{"compound": "V_O + 2 H near the m-HfO2(001)/a-SiO2 interface", "system": "defect depth 2.5 Å from interface 1, host m-HfO2", "method": "HISS", "remark": "one site in one model; shallow levels aren't counted; the passivant doesn't stay bonded at the defect; its depth differs with its charge", "most stable charge state for E_F at the valence band maximum of monoclinic HfO2 [e]": 4, "stable charge with the Fermi level at the CBM of monoclinic HfO2 [e]": -2}